{"compound": "H-passivated Si(111) (one H per top-layer Si) after substitution of I for H at 0.9 nm⁻²", "system": "recoil ejection of SiI from the surface, kick along the outward normal to the group SiI as a whole, which has 3 Si-Si bonds to the surface and whose Si lies 2.49 Å below the highest atom, 1.15 nm² cell at 0 K", "method": "HSE06 on r2SCAN geometries", "remark": "the same calculation in r2SCAN missed its lab check on differences between elements' cohesive energies", "frozen-atom removal energy (to take neutral SiI far away with every atom frozen) [eV]": 6.45}
{"compound": "F⁻ attack on a WO2(OH)-OWO2OH cluster representing WO3 with W–O bond rupture in aqueous medium", "system": "4 further explicit waters, etchant at 1 mol/L, a path on which the metal first binds the new group", "method": "ωB97M-V/SMD//B3LYP-D4", "remark": "this method missed its lab check; includes the metal's uptake of water; the metal may hold too few waters; forms with a further bridge, which can be much lower, were left out", "Gibbs energy of the product complex relative to the separated reactants (25 °C) [kJ/mol]": -62.1}
{"compound": "dissociation of adsorbed MoI4 into adsorbed MoI3 and I on O-precovered Mo(110) (10.7 O atoms per nm²)", "system": "1.12 nm² cell", "method": "rev-vdW-DF2", "remark": "this method missed its lab check on clean surfaces' barriers; the layer has a lower arrangement that the search missed; the saddle has no imaginary mode on a rigid slab; the layer rearranges into a higher form than its reference, and a lower one may exist", "energy of the transition state relative to the gas-phase reactant [eV]": -2.60}
{"compound": "2×1-reconstructed Ge(001), otherwise H-terminated", "system": "reaction CH3* + H* → CH4(g) (recombinative desorption) at neighbouring atoms of two dimers in one row (Ge-CH3 and Sn-H), 2.56 nm² cell", "method": "transition-state theory on rev-vdW-DF2//r2SCAN+rVV10", "remark": "r2SCAN+rVV10 missed its lab check on barriers", "log10 of the rate constant of crossing the barrier in s⁻¹ (300 °C)": -3.5, "log10 of the rate constant of crossing the barrier in s⁻¹ (400 °C)": -1.0, "log10 of the rate constant of crossing the barrier in s⁻¹ (500 °C)": 0.8}
{"compound": "amorphous InGaZnO4 with 6.9 OH/nm²", "system": "band of the bend of OH bonded to Al and In (the lower in wavenumber of 2 such; one mode per cell) at the reacting site before the step O-H* + O-AlCl2* → (O)2AlCl* + HCl (earlier: AlCl3 monomer binds at O-H and loses Cl as HCl), 1.2 nm² cell", "method": "PBEsol", "remark": "such values missed their lab check in r2SCAN+rVV10; one small patch, and a learned potential made the glass; other bonds also changed, which the equation doesn't show", "harmonic wavenumber [cm-1]": 964}
{"compound": "the product complex of the gas-phase ligand exchange SiHCl2CH2CH3 + Zn(C2H5)2 → SiHCl(CH2CH3)2 + Zn(C2H5)Cl", "system": "singlet", "method": "r2SCAN-D4//ωB97X-D3(BJ)", "remark": "not checked against measurements", "enthalpy at 298 K relative to the separated reactants [kJ/mol]": -101.5}
{"compound": "tantalum carbide TaC", "space_group": "Fm-3m", "system": "in tension along [111], other stresses relaxed", "method": "r2SCAN", "volume change (at 1% tensile strain) [%]": 0.5, "volume change (at 2.5% tensile strain) [%]": 1.2, "volume change (at 5% tensile strain) [%]": 2.5, "volume change (at 7.5% tensile strain) [%]": 3.8, "volume change (at 10% tensile strain) [%]": 5.1}
{"compound": "unpassivated (110) face of rutile-structured TiO2", "system": "ordered monolayer of the thiol C12H10S (R-SH → RS* + H*, R = biphenyl-4-yl, H* on a surface anion), 2.61 molecules per nm², 1 per cell", "method": "optB88-vdW on rev-vdW-DF2 geometries", "remark": "not checked against measurements; sensitive to the slab's thickness", "reaction energy per molecule (from the uncoated surface and the gas, negative if favourable) [eV]": -1.76}
{"compound": "amorphous gallium zinc oxide with an atomic Ga:Zn ratio of 1:1", "system": "Zn atom (bonded to 5 O; 3.57 Å from the defect) at an O vacancy holding one H (charge -1; as H on metal; the missing O was bonded to 1 Ga and 2 Zn; nearest metals Zn at 1.5 Å, Zn at 2.1 Å, Ga at 2.7 Å, Ga at 2.9 Å and Ga at 3.4 Å)", "method": "LAK on r2SCAN geometries", "remark": "such values missed their lab check; a learned potential made the glass; metals trap two of the electrons", "quadrupole coupling C_Q of ⁶⁷Zn [MHz]": -14.5}
{"compound": "the reaction Ru(CH3C(O)CC(CH3)O)(acac)* → Ru(acac)* + CH3C(O)CC(CH3)O* on Al-terminated RuAl(100)", "system": "acac: acetylacetonate", "method": "harmonic transition-state theory on rev-vdW-DF2", "remark": "this method missed its lab check on barriers", "log10 of the forward rate constant in s⁻¹ (200 °C)": 0.2, "log10 of the forward rate constant in s⁻¹ (300 °C)": 2.6, "log10 of the forward rate constant in s⁻¹ (400 °C)": 4.3, "log10 of the backward rate constant in s⁻¹ (300 °C, per site at unit coverages)": 5.9}
{"compound": "oxygen vacancy near the SiO2/Si(111) interface", "system": "2.2 Å into the amorphous SiO2 from interface 2, at a site bonded to 2 Si", "method": "TASK", "remark": "one site in one model; one charge is only metastable; the carrier is trapped on other atoms nearby; its rebonding leaves an atom further out short of a bond; the same calculation in HSE06 missed its lab check", "transition level above valence band of Si (+2/+1) [eV]": -0.14, "transition level above valence band of Si (+1/0) [eV]": -1.17}
{"compound": "clean (110) surface of GaAs", "system": "O atom (bonded to Ru) of intact adsorbed RuO4, coverage 0.74 per nm²", "method": "r2SCAN ΔSCF on r2SCAN+rVV10 geometries", "remark": "not checked against measurements; partly dissociated, with a bond stretched by over 18%; a bond of the surface opens", "initial-state part of the O 1s shift (relative to O bonded to Ru in gaseous RuO4) [eV]": -0.61}
{"compound": "near-interface oxygen vacancy in the HfO2/Ga-terminated GaAs(001) stack", "system": "2.3 Å into the amorphous HfO2 from interface 2, the lower cation-terminated (001) face of GaAs against HfO2, at a site bonded to 3 Hf, Fermi level at the VBM of GaAs, against O2 molecules", "method": "HSE06", "remark": "one site in one model; the defect moves or rebonds away from this site; not converged with the cell's size; a lower structure may be missing; not checked against measurements", "formation energy (charge +2) [eV]": 1.95}
{"compound": "Cu(111) with one top-layer Cu atom replaced by Nb", "method": "rev-vdW-DF2", "remark": "this method missed its lab check on pure metals", "substitution energy (Nb taken from solid Nb, Cu returned to solid Cu) [eV]": 1.54, "segregation energy (from the like site 4.1 Å deep, negative if this site is favored) [eV]": 0.31}
{"compound": "reactant-side complex along the gas-phase abstraction path from HfI4 + GeH3 to HfI3 + GeH3I", "system": "doublet", "method": "PBE0-D3(BJ)//ωB97X-D3(BJ)", "remark": "not checked against measurements; strong spin-orbit coupling is left out", "enthalpy at 298 K relative to the separated reactants [kJ/mol]": -39.7}
{"compound": "In-Ga-Zn oxide (amorphous, 1:1:2 metal atomic ratio)", "system": "Zn atom (bonded to 4 O; 3.67 Å from the defect) at an O vacancy (charge 0; the missing O was bonded to 2 In and 1 Ga; nearest metals Ga at 1.5 Å, In at 1.7 Å, In at 2.2 Å, Ga at 3.3 Å and Ga at 3.5 Å)", "method": "LAK on r2SCAN geometries", "remark": "such values missed their lab check; a learned potential made the glass", "quadrupole coupling C_Q of ⁶⁷Zn [MHz]": 23.0}